DFT results

Task: estimate the DFT (r2SCAN) result for Nb4TcSb [P3m1].
Answer: ω_log (r2SCAN) 14.0 meV, λL (clean limit, r2SCAN) 79 nm, ξ0 (clean limit, r2SCAN) 138 nm, relative spread of the superconducting gap Δk across the Fermi surface in r2SCAN 39 % and λ⟨ω²⟩ (r2SCAN) 177 meV²

Q: What does DFT-PBEsol give for Li2Rh [P6/mmm]?
A: The Allen–Dynes logarithmic average frequency is 18.4 meV, the λep⟨(ħω)²⟩ is 132 meV² and the thermodynamic critical field μ₀H_c(T = 0 K) is 0 mT.

Task: estimate the DFT (r2SCAN) result for Cs4MoRe2O12 [I-42d].
Answer: theoretical density 4.33 g/cc, decomposition energy ΔEd (compound minus competing phases) 38 meV atom⁻¹ and atomisation energy per atom 5.14 eV/atom

Task: estimate the r2SCAN+rVV10 result for KScOF2 [P4/mmm].
Answer: atomic volume 14.0 Å³/atom

Task: estimate the DFT (r2SCAN) result for Ca3SnH [Pm-3m].
Answer: atomic volume 24.1 Å³/atom

Q: What does optB86b-vdW give for LiHf2N3 [C2/m]?
A: The formation enthalpy is -1.69 eV/atom.

Q: What does DFT-PBEsol give for Th4GeAs3 [Pm-3m]?
A: The computed bandgap energy is 0.00 eV.

Task: estimate the r2SCAN, of the electrons alone, at long wavelengths result for HgZn3S4 [I-42m].
Answer: refraction index 2.475 and Δn 0.023

Q: What does r2SCAN+rVV10 give for NaBeBO3 [Cc]?
A: The atomic volume is 12.1 Å³/atom.

Q: What does r2SCAN+rVV10 give for ThSbN [I4/mmm]?
A: The theoretical density is 8.72 g/cc, the decomposition energy ΔEd (compound minus competing phases) is 8 meV atom⁻¹, the atomisation energy per atom is 6.14 eV/atom and the D(EF) is 0.18 per eV per atom.

Task: estimate the DFT-PBE result for aluminum arsenate (AlAsO4) [I41md].
Answer: effective mass of electrons 0.30 m₀

Task: estimate the DD-r2SCANH with spin-orbit coupling result for CaZn(SeCN)4 [P1].
Answer: energy by which the lowest direct gap exceeds the band gap with the DD-r2SCANH functional 0.18 eV

Q: What does DFT (r2SCAN) give for NiPt2Zn [P4/mmm]?
A: The total magnetic moment per atom is 0.30 Bohr magnetons per atom.

Task: estimate the DFT (r2SCAN) result for BaY2Si3O10 [P4/mmm].
Answer: formation enthalpy -3.19 eV/atom

Task: estimate the GW (G0W0@r2SCAN) result for Ti2O4·3H2O [C2] (start: r²SCAN).
Answer: computed bandgap energy 5.19 eV

Task: estimate the DFT (r2SCAN) result for CsIF [I4/mmm].
Answer: formation enthalpy -1.90 eV/atom